Simulation summary

| crystal | symmetry | method | result |
|---|---|---|---|
| Cr2ReO6 | P42/mnm | r²SCAN+U | degree of spin polarisation of a current flowing in the best direction 0.0 %; maximum altermagnetic spin splitting 0.00 eV; mean altermagnetic band splitting 0.000 eV; energy gain of the most stable altermagnetic configuration over the lowest non-altermagnetic one -19.4 meV per magnetic atom |
| dichromium pentoxide (Cr2O5) | C2/c, #15 | r²SCAN+U | degree of spin polarisation of a current flowing in the best direction 0.0 %; maximum altermagnetic spin splitting 0.00 eV; mean altermagnetic band splitting 0.000 eV; energy gain of the most stable altermagnetic configuration over the lowest non-altermagnetic one -333.5 meV per magnetic atom |
| MnFeO(PO4) | C2/c, #15 | r²SCAN | degree of spin polarisation of a current flowing in the best direction 0.0 %; maximum altermagnetic spin splitting 0.00 eV; mean altermagnetic band splitting 0.000 eV; energy gain of the most stable altermagnetic configuration over the lowest non-altermagnetic one -30.6 meV per magnetic atom |
| Sr2FeInO5 | Ima2 | r²SCAN | degree of spin polarisation of a current flowing in the best direction 0.0 %; maximum altermagnetic spin splitting 0.00 eV; mean altermagnetic band splitting 0.000 eV; energy gain of the most stable altermagnetic configuration over the lowest non-altermagnetic one -0.2 meV per magnetic atom |
| ferrous oxide (FeO) | P21/c, #14 | r²SCAN+U | degree of spin polarisation of a current flowing in the best direction 0.0 %; maximum altermagnetic spin splitting 0.00 eV; mean altermagnetic band splitting 0.000 eV; energy gain of the most stable altermagnetic configuration over the lowest non-altermagnetic one -2.5 meV per magnetic atom |
| AgMnF4 | P21/c, #14 | r²SCAN | degree of spin polarisation of a current flowing in the best direction 0.0 %; maximum altermagnetic spin splitting 0.00 eV; mean altermagnetic band splitting 0.000 eV; energy gain of the most stable altermagnetic configuration over the lowest non-altermagnetic one -8.2 meV per magnetic atom |
| NaMoBr4 | I41md, #109 | r²SCAN | degree of spin polarisation of a current flowing in the best direction 0.0 %; maximum altermagnetic spin splitting 0.00 eV; mean altermagnetic band splitting 0.000 eV; energy gain of the most stable altermagnetic configuration over the lowest non-altermagnetic one -0.9 meV per magnetic atom |
| AgMgO2 | P42/mmc | r²SCAN | degree of spin polarisation of a current flowing in the best direction 0.0 %; maximum altermagnetic spin splitting 0.00 eV; mean altermagnetic band splitting 0.000 eV; energy gain of the most stable altermagnetic configuration over the lowest non-altermagnetic one -17.0 meV per magnetic atom |
| RbTaReO6 | Cm | r²SCAN+rVV10 | degree of spin polarisation of a current flowing in the best direction 0.0 %; maximum altermagnetic spin splitting 0.00 eV; mean altermagnetic band splitting 0.000 eV |
| CoMnF6 | P2/c, #13 | r²SCAN+U | degree of spin polarisation of a current flowing in the best direction 0.0 %; maximum altermagnetic spin splitting 0.00 eV; mean altermagnetic band splitting 0.000 eV; energy gain of the most stable altermagnetic configuration over the lowest non-altermagnetic one -7.0 meV per magnetic atom |
| rubidium manganese trichloride (RbMnCl3) | Pm-3m, #221 | r²SCAN | degree of spin polarisation of a current flowing in the best direction 0.0 %; maximum altermagnetic spin splitting 0.00 eV; mean altermagnetic band splitting 0.000 eV |
| KMnP | P4/nmm | r²SCAN+rVV10 | degree of spin polarisation of a current flowing in the best direction 0.0 %; maximum altermagnetic spin splitting 0.00 eV; mean altermagnetic band splitting 0.000 eV |
| Na2CoCl4 | Pnma | r²SCAN+U | degree of spin polarisation of a current flowing in the best direction 0.0 %; maximum altermagnetic spin splitting 0.00 eV; mean altermagnetic band splitting 0.000 eV; energy gain of the most stable altermagnetic configuration over the lowest non-altermagnetic one -0.4 meV per magnetic atom |
| layered Li2MnO3 | C2/m, #12 | r²SCAN | degree of spin polarisation of a current flowing in the best direction 0.0 %; maximum altermagnetic spin splitting 0.00 eV; mean altermagnetic band splitting 0.000 eV |
| Li3CuMn2Te4 | P-42m, #111 | r²SCAN | degree of spin polarisation of a current flowing in the best direction 0.0 %; maximum altermagnetic spin splitting 0.00 eV; mean altermagnetic band splitting 0.000 eV; energy gain of the most stable altermagnetic configuration over the lowest non-altermagnetic one -1.6 meV per magnetic atom |
| LiFe2OF5 | I41md | r²SCAN+U | degree of spin polarisation of a current flowing in the best direction 0.0 %; maximum altermagnetic spin splitting 0.00 eV; mean altermagnetic band splitting 0.000 eV; energy gain of the most stable altermagnetic configuration over the lowest non-altermagnetic one -34.8 meV per magnetic atom |
| LiTiCl3 | Fddd, #70 | r²SCAN+U+rVV10 | degree of spin polarisation of a current flowing in the best direction 0.0 %; maximum altermagnetic spin splitting 0.00 eV; mean altermagnetic band splitting 0.000 eV; energy gain of the most stable altermagnetic configuration over the lowest non-altermagnetic one -12.5 meV per magnetic atom |
| ZrVF6 | Fm-3m | r²SCAN | degree of spin polarisation of a current flowing in the best direction 0.0 %; maximum altermagnetic spin splitting 0.00 eV; mean altermagnetic band splitting 0.000 eV |
| Mn2TaAs2F3 | Amm2, #38 | r²SCAN+rVV10 | degree of spin polarisation of a current flowing in the best direction 0.0 %; maximum altermagnetic spin splitting 0.00 eV; mean altermagnetic band splitting 0.000 eV; energy gain of the most stable altermagnetic configuration over the lowest non-altermagnetic one -0.8 meV per magnetic atom |
| LiMn4P3 | I-4m2 | r²SCAN+rVV10 | degree of spin polarisation of a current flowing in the best direction 0.0 %; maximum altermagnetic spin splitting 0.00 eV; mean altermagnetic band splitting 0.000 eV; energy gain of the most stable altermagnetic configuration over the lowest non-altermagnetic one -15.4 meV per magnetic atom |
| V2ClF5 | Imm2, #44 | r²SCAN | degree of spin polarisation of a current flowing in the best direction 0.0 %; maximum altermagnetic spin splitting 0.00 eV; mean altermagnetic band splitting 0.000 eV; energy gain of the most stable altermagnetic configuration over the lowest non-altermagnetic one -41.7 meV per magnetic atom |
| Y2Mo2O7 | I41/a, #88 | r²SCAN+U | degree of spin polarisation of a current flowing in the best direction 0.0 %; maximum altermagnetic spin splitting 0.00 eV; mean altermagnetic band splitting 0.000 eV |
| Y2Ru2O7 | Fd-3m | r²SCAN | degree of spin polarisation of a current flowing in the best direction 0.0 %; maximum altermagnetic spin splitting 0.00 eV; mean altermagnetic band splitting 0.000 eV; energy gain of the most stable altermagnetic configuration over the lowest non-altermagnetic one 0.0 meV per magnetic atom |
| KRuF4 | P21/c | r²SCAN | degree of spin polarisation of a current flowing in the best direction 0.0 %; maximum altermagnetic spin splitting 0.00 eV; mean altermagnetic band splitting 0.000 eV; energy gain of the most stable altermagnetic configuration over the lowest non-altermagnetic one -8.4 meV per magnetic atom |